DFT results

compound	symmetry	system	functional	remark	result
NbTaLi₂O₆	#148	-	LDA	-	directionally averaged hole effective mass (harmonic mean) 1.792 mₑ
SeCl₄	#19	-	TASK	doubtful	directionally averaged hole effective mass (harmonic mean) 1.877 mₑ
Si₂COS	#9	uniaxial strain ε = -2.4% along [010]	PBEsol	-	directionally averaged hole effective mass (harmonic mean) 1.263 mₑ; strain energy 2.451 meV atom⁻¹; longitudinal stress in uniaxial tension (+) or compression (−) -1.954 GPa
WMgCd₂O₆	#87	using the Sr₂MgWO₆ cell parameters	PBE	doubtful	directionally averaged hole effective mass (harmonic mean) 2.912 mₑ
TiSiO4	C2	-	PBE	doubtful	directionally averaged hole effective mass (harmonic mean) 1.652 mₑ
Ga8Se7S	P3m1	at 1 GPa	PBE+D3(BJ)	-	directionally averaged hole effective mass (harmonic mean) 0.205 mₑ
BP	#187	ε_biax = -1% in the (0001) plane	GFN1-xTB (tight binding)	-	directionally averaged hole effective mass (harmonic mean) 0.293 mₑ; strain energy 5.835 meV atom⁻¹; average in-plane stress (tensile positive) -6.035 GPa
MgV2O6	C2/m	at 4 GPa	PBEsol	-	directionally averaged hole effective mass (harmonic mean) 1.837 mₑ
KLi3H8N4	I-4	-	LDA	doubtful	directionally averaged hole effective mass (harmonic mean) 5.046 mₑ
Cd2V2O7	C2/m	-2.4% biaxial strain in the (001) plane	PBEsol	doubtful	directionally averaged hole effective mass (harmonic mean) 2.062 mₑ
alpha-quartz SiO₂	#154	ε_biax = -1% in the (0001) plane	LDA	doubtful	directionally averaged hole effective mass (harmonic mean) 3.230 mₑ
Al₂In₄P₅Sb	#6	uniaxial [001] strain of -4.5%, laterally clamped	PBEsol	-	directionally averaged hole effective mass (harmonic mean) 0.209 mₑ; strain energy 20.45 meV atom⁻¹; longitudinal stress in uniaxial tension (+) or compression (−) -5.900 GPa
LiGaO2	P4/mmm	-0.8% uniaxial strain along [001]	LAK	doubtful	directionally averaged hole effective mass (harmonic mean) 1.287 mₑ
Ge₃Si₁₁	#44	uniaxial strain ε = -1.5% along [100]	PBEsol	doubtful: the gap is so narrow that the bands may be inverted	directionally averaged hole effective mass (harmonic mean) 0.193 mₑ
SnSiO4	Fmmm	-	r2SCAN	doubtful	directionally averaged hole effective mass (harmonic mean) 1.604 mₑ
Zr₂CaBaO₆	#121	using the BaSrZr₂O₆ cell parameters	LDA	doubtful	directionally averaged hole effective mass (harmonic mean) 1.385 mₑ
Zn₂MgO₃	#8	+3.6% biaxial (100) strain at constant perpendicular cell length	PBEsol	-	directionally averaged hole effective mass (harmonic mean) 0.652 mₑ; strain energy 26.47 meV atom⁻¹; average in-plane stress (tensile positive) 9.540 GPa
Sc6InN7	Immm	+6.75% shear strain between [100] and [001]	LDA	doubtful: the gap is so narrow that the bands may be inverted	directionally averaged hole effective mass (harmonic mean) 0.484 mₑ
W₄S₇Te	#8	-	vdW-DF2	-	directionally averaged hole effective mass (harmonic mean) 0.749 mₑ
Cd2ZnS2Se	Imm2	-	PBEsol	-	directionally averaged hole effective mass (harmonic mean) 0.248 mₑ
C₅SiN₈	#82	-	PBE	doubtful	directionally averaged hole effective mass (harmonic mean) 1.226 mₑ
Al₂Ga₂NP₃	#8	-	PBE	-	directionally averaged hole effective mass (harmonic mean) 0.319 mₑ; ΔE relative to the C2 configuration 0.556 meV atom⁻¹
GeSiO₄	#69	-	GLLB-SC	doubtful	directionally averaged hole effective mass (harmonic mean) 2.179 mₑ
Ca₆N₂PSb	#123	-	PBEsol	-	directionally averaged hole effective mass (harmonic mean) 0.179 mₑ
SnGeTi₂O₈	#143	under 1.5 GPa pressure	LDA	-	directionally averaged hole effective mass (harmonic mean) 2.829 mₑ
ZrO₂	#141	using the TiO₂ cell parameters	PBEsol	doubtful	directionally averaged hole effective mass (harmonic mean) 0.926 mₑ
zinc-blende AlP	F-43m	-	r2SCAN	-	directionally averaged hole effective mass (harmonic mean) 0.364 mₑ
RuO4	C2/c	+1.6% uniaxial strain along [001]	r²SCAN+D3(BJ)	doubtful	directionally averaged hole effective mass (harmonic mean) 4.550 mₑ
tetragonal BaO₂	#139	-	WC	-	directionally averaged hole effective mass (harmonic mean) 2.992 mₑ
elpasolite InNaCs₂Cl₆	-	ε_biax = -1.6% in the (001) plane	GLLB-SC	doubtful	directionally averaged hole effective mass (harmonic mean) 1.787 mₑ
TiZrPb₂O₆	#25	ε_biax = -2.4% in the (010) plane	LDA	-	directionally averaged hole effective mass (harmonic mean) 0.443 mₑ; strain energy 11.79 meV atom⁻¹; average in-plane stress (tensile positive) -6.341 GPa
Mg2CdZnS4	Pm	+1.5% biaxial strain in the (010) plane	PBEsol	-	directionally averaged hole effective mass (harmonic mean) 0.445 mₑ; strain energy 2.986 meV atom⁻¹; average in-plane stress (tensile positive) 1.544 GPa